compound, symmetry, system, theory, remark, result
rhombohedral ordered Hf0.2Ti0.8C, R-3m, "neutral carbon vacancy (site 1 of 3), supercell of 40 atoms", r2SCAN meta-GGA, -, mean density of states in a window of roughly ±0.4 eV centred on EF 0.175 states/eV per atom
Mo4MgAl19, P1, close pair, r2SCAN+SOC, -, mean density of states in a window of roughly ±0.4 eV centred on EF 0.213 states/eV per atom
monoclinic In3GaSeS3, Pm, "lead substitutional on indium (next to 1 In and 3 S), substituted fraction x = 1/12", HSE06 hybrid DFT, doubtful: it includes the strain energy of another functional's geometry, substitution energy 1.53 eV
rhombohedral AgInSe2, R-3m, "arsenic substitutional on silver, substituted fraction x = 1/13", r2SCAN+D3(BJ)-ATM, -, substitution energy 0.55 eV
(110)-oriented tetragonal Sc4TiN5 surface, I4/mmm, d_slab = 6.6 Å, HSEsol, doubtful, work function 2.39 eV
orthorhombic Sc2Se2Te, Immm, "bismuth substitutional on tellurium, substituted fraction x = 1/9", MS-PBEl, doubtful: it includes the strain energy of another functional's geometry, substitution energy 2.12 eV
NbB2, P-3m1, "Pb substituting for Nb, 1 in 18", GGA-PBEsol, -, mean density of states in a window of roughly ±0.4 eV centred on EF 0.341 states/eV per atom
tetragonal WO3, P4/ncc, "Li substituting for W, 1 in 8", r2SCAN+rVV10, -, substitution energy 8.96 eV
orthorhombic WAlO4, Cmmm, "scandium substitutional on tungsten, substituted fraction x = 1/4", MS1, -, substitution energy -3.83 eV
KNaOsCl6, P312, "Pb substituting for Na, 1 in 6", r2SCAN meta-GGA, -, net spin magnetic moment per cell 11 μ_B; highest spin moment of any atom 1.335 μ_B
tetragonal MgZr2Pt2, P4/mbm, "neutral zirconium vacancy, 30-atom simulation cell, with respect to the elemental phases", r2SCAN+SOC, doubtful: it includes the strain energy of another functional's geometry, formation energy E_f 3.74 eV
monoclinic In4Se3S2, C2/m, -, r2SCAN meta-GGA, -, ΔHf -0.64 eV/atom
orthorhombic Cu2SiGeO6, Pmm2, -, MACE-MPA-0 (machine-learned potential), doubtful: it includes the strain energy of another functional's geometry, energy relative to the composition-weighted average of CuSiO3 and CuGeO3 in their Pmma forms 2.865 meV per atom
(11-20)-oriented rhombohedral Ca4MgTe5 surface, R-3m, d_slab = 4.4 Å, r2SCAN meta-GGA, -, theoretical bandgap energy 2.68 eV
tetragonal URh2B2C, I4/mmm, -, DFT-LDA, -, mean density of states in a window of roughly ±0.4 eV centred on EF 1.131 states/eV per atom; spin polarization P close to the Fermi level 53.61 %; highest spin moment of any atom 1.456 μ_B
trigonal Hf6NO, P-31c, "zirconium substitutional on hafnium, 8.33% Zr-doped", HISS, -, mean density of states in a window of roughly ±0.4 eV centred on EF 0.344 states/eV per atom
monoclinic AuSnSbTe3, P21/m, -, vdW-DF2, -, theoretical bandgap energy 0.45 eV
YBr3, -, "neutral Y vacancy in a sheet, 32-atom cell", HSE06 hybrid DFT, -, ionization potential (IP) 7.98 eV
(311)-oriented L12 VPt3 surface, -, d_slab = 3.5 Å, HSE06 hybrid DFT, -, mean density of states in a window of roughly ±0.2 eV centred on EF 0.377 states/eV per atom; spin polarization P close to the Fermi level 24.42 %; highest spin moment of any atom 2.104 μ_B
tetragonal perovskite KNbO3, -, "europium substitutional on potassium, 25% Eu-doped", HSE06 hybrid DFT, doubtful, net spin magnetic moment per cell 6.75 μ_B; highest spin moment of any atom 6.654 μ_B
monoclinic Ti5Co6Cu, C2/m, "neutral titanium vacancy (site 1 of 3), 24-atom simulation cell, with respect to the elemental phases", DFT-LDA, doubtful: it includes the strain energy of another functional's geometry, formation energy E_f 3.07 eV
L12 Ni3In, -, "tin substitutional on indium, substituted fraction x = 1/8", MACE-MPA-0 (machine-learned potential), -, substitution energy -0.57 eV
θ-Al2O3, C2/m, "neutral aluminum vacancy (4-fold site), supercell of 30 atoms", mBJ, -, net spin magnetic moment per cell 3 μ_B; highest spin moment of any atom 0.770 μ_B
tetragonal WRhPt, I4mm, -, GGA-PBEsol, -, V/N 14.7 A^3/atom